Calculated properties

Calculations on Al2B2N3Sb (space group P-6m2) with rVV10 yield a volume of 14.6 Å³/atom.
With HSE06@PBE, we obtain for HfC (hafnium carbide) (space group P63mc) a theoretical smallest direct gap of 1.334 eV.
Calculations on Au2ScGaS4 (space group P-3m1) with SevenNet-0 (machine-learned potential) yield a volume of 22.5 Å³/atom.
Calculations on NbOBr3 (niobium oxytribromide) (space group C2/m) with rVV10 (remark: without LO-TO splitting) yield a top optical phonon of 750 cm-1.
With GGA-PBEsol, we obtain for TlSe-type InTlTe2 (remark: doubtful) a density of states within about 0.2 eV of the Fermi level of 0.334 states/eV per atom.
With GGA-PBE, we obtain for Mo2CoNiSi8 (space group P2/m) a lattice constant a of 6.397 Å, a lattice constant b of 3.677 Å, a lattice constant c of 7.671 Å, a density of 5.120 g/cm³, a mean distance to the nearest neighbour of 2.334 Å and a β of the conventional cell of 106.2 °.
Calculations on SrInMnO4 (space group Pnma) with PBE+U yield an energy of formation of -1.96 eV/atom.
With LDA, we obtain for K2TaVO6 (space group Fm-3m) (remark: doubtful) a mean electron mass of 0.40 m_e.
Calculations on Ag2In2SSe3 (space group C2) with MACE-MPA-0 (machine-learned potential) yield an energy of formation of -0.44 eV/atom.
Calculations on Cu4InBi (space group P-6m2) (at 4 GPa) with TPSS yield a density of states within about 0.2 eV of the Fermi level of 0.312 states/eV per atom.
With GGA-PBEsol, we obtain for Ta2VC3 (space group Immm) (+2.4% biaxial strain in the (100) plane) a volume of 10.7 Å³/atom.
With SCAN, we obtain for Li4ScNbN4 (space group P2/m) (-3% uniaxial strain along [100]) a theoretical smallest direct gap of 1.363 eV.